First-principles data

diamond-cubic Ge (Fd-3m), N_Ge–O_i pair, at the measured lattice, charge 0, spin 1/2, about C1 symmetry, nucleus: Ge with 4 Ge at 2.45 Å, 4.03 Å from the atom with the most spin, the higher in isotropic coupling's size of 2 such by r²SCAN on HSE06 geometries (remark: the isotropic part lacks core polarization) -> ⁷³Ge Fermi contact hyperfine interaction -15.7 MHz, anisotropic ⁷³Ge hyperfine coupling constant b (A∥ = a + 2b) -1.94 MHz